First-principles data

CaFe4(PO4)4 in P1 was studied in r²SCAN+U shifted to the HSE06 gap, where its refractive index for 589 nm light polarised at an angle of 40° to the a-axis equals 1.65, its index of refraction at 589 nm along a principal axis tilted 38° from b equals 1.68 and its refractive index (589 nm, 43° from c) equals 1.69.